DFT results

According to r2SCAN+rVV10//rev-vdW-DF2, the elementary step MoCl* → Mo* + Cl* over the silicon-terminated (112) facet of tetragonal MoSi2 with oxygen preadsorbed at 12.1 atoms nm⁻² (1.24 nm² surface supercell) (remark: the same calculation in rev-vdW-DF2 missed its lab check on clean surfaces' barriers; the surface itself rearranges; the layer rearranges into a higher form than its reference, and a lower one may exist; an adsorbed atom has sunk below the surface; the layer has a lower arrangement that the search missed; the saddle has no imaginary mode on a rigid slab; may include a further rebuilding of the surface) has an intrinsic activation energy of the surface step, from the adsorbed reactant of 0.11 eV.
According to ωB97M-V//ωB97X-D3(BJ), the gas-phase ion-pair formation e⁻ + BMeI2 → BI2⁺ + CH3⁻ + e⁻ (remark: not checked against measurements) has a thermochemical threshold Eth(0 K) of 11.17 eV.